| Compound | Space group | Method | Result |
|---|---|---|---|
| Hf-Pd compound HfPd₂ | P6/mmm, No. 191 | r²SCAN+SOC | calculated VBM–CBM gap 0.0 eV |
| KNaAg2Se2 | P-3m1 | PET-OMAD-S (machine-learned potential) | shear modulus (VRH average) 16.27 GPa; Young's modulus (Voigt–Reuss–Hill average) 41.69 GPa; stiffness matrix element C11 88.41 GPa; stiffness matrix element C12 43.74 GPa; stiffness matrix element C13 16.45 GPa; stiffness matrix element C33 25.29 GPa |